Calculated properties

Crystal; Symmetry; Theory; Result
Sr16CrTe15O64; P2; r²SCAN; calculated band gap 1.61 eV
Tl2Ti4O9; P-1, #2; r2SCAN+rVV10; energy of formation -2.87 eV per atom